Calculated properties

1. amorphous InGaZnO4, O atom (bonded to 1 Ga and 2 Zn at 1.84 to 1.97 Å), defect-free, quenched sample 2: LAK on r2SCAN geometries (remark: such values missed their lab check; a learned potential made the glass) quadrupole coupling C_Q of ¹⁷O 5.54 MHz